* bare TiC(100), ordered monolayer of the carboxylic acid C7H6O2 (R-COOH → RCOO* + ½ H2, R = phenyl), 3.06 molecules per nm², 2 per cell: r²SCAN+rVV10 on rev-vdW-DF2 geometries (remark: not checked against measurements) reaction energy per molecule (from the uncoated surface and the gas, negative if favourable) -1.35 eV, work function of the uncoated surface 4.55 eV